Task: estimate the r²SCAN result for Y2CuSe (Cmcm).
Answer: bulk modulus K 77 GPa

Task: estimate the r²SCAN result for B7 Cr1 Y3 (Cmcm, #63).
Answer: bulk modulus K 165 GPa

Task: estimate the r²SCAN result for Ga5 Rh1 Ti6 (Immm, #71).
Answer: bulk modulus K 132 GPa

Q: What does r²SCAN give for Ag8 Ca3 In1 (R3m, #160)?
A: The bulk modulus K is 66 GPa.

Q: What does r²SCAN give for Rh1 Sn1 Ti2 (P4/mmm, #123)?
A: The bulk modulus K is 150 GPa.

Task: estimate the r²SCAN result for Y6SbP2S3 (C2/m).
Answer: bulk modulus K 85 GPa

Task: estimate the r²SCAN result for Mn1 S4 Sc2 (C2/m, #12).
Answer: bulk modulus K 66 GPa

Q: What does r²SCAN give for Ta2CoNiIr2Zn2 (P-4m2)?
A: The bulk modulus K is 232 GPa.

Task: estimate the r²SCAN result for Mo3 Si4 Tm2 (P21/c, #14).
Answer: bulk modulus K 171 GPa

Q: What does r²SCAN give for Al4 Ni1 Sr1 (Pmma, #51)?
A: The bulk modulus K is 59 GPa.

Task: estimate the r²SCAN result for As1 C1 Nb1 Ta1 (P-6m2, #187).
Answer: bulk modulus K 224 GPa

Task: estimate the r2SCAN+rVV10 result for ordered Hg0.5Cd0.5Se (Cm, #8).
Answer: bulk modulus K 54 GPa

Q: What does r²SCAN give for LaRuIn5 (P4/mmm)?
A: The bulk modulus K is 74 GPa.

Task: estimate the r²SCAN result for Ba1 In7 (P4/mmm, #123).
Answer: bulk modulus K 40 GPa

Q: What does r²SCAN give for Si3 Ti2 (Fmmm, #69)?
A: The bulk modulus K is 138 GPa.

Q: What does r2SCAN+rVV10 give for C4H5AgN4S2 (P-1, #2)?
A: The bulk modulus K is 13 GPa.

Q: What does r²SCAN give for Ag1 O14 P4 Ru2 (P-1, #2)?
A: The bulk modulus K is 76 GPa.

Q: What does r²SCAN give for Rh3Ge2 (P-3m1)?
A: The bulk modulus K is 193 GPa.

Task: estimate the r²SCAN result for CrAu8 (I4/mmm).
Answer: bulk modulus K 148 GPa

Q: What does r2SCAN+rVV10 give for (H3O)Cl·H2O (P21/c, #14)?
A: The bulk modulus K is 20 GPa.

Task: estimate the r²SCAN result for AcNbO4 (I41/a).
Answer: bulk modulus K 110 GPa

Q: What does r²SCAN give for Bi7 O24 Ti6 Y1 (P1, #1)?
A: The bulk modulus K is 89 GPa.

Q: What does r²SCAN give for Ir5 Mn1 (Cm, #8)?
A: The bulk modulus K is 307 GPa.

Task: estimate the r²SCAN result for Ti2FeGa (P4/mmm).
Answer: bulk modulus K 131 GPa